Computed values

Within PET-OMat-S (machine-learned potential), Pd4AuGaP (palladium gold gallium phosphide) (P4/mmm) is found to have a V/N of 15.6 Å3/atom.

Within DFT-r2SCAN, Cu2SnTe3 (copper tin telluride) (Imm2) is found to have a ΔHf of -0.17 eV atom⁻¹. In the lab, Cu2SnTe3 (phase not stated) shows a formation enthalpy of -118.7 kJ/mol (298 K, EMF).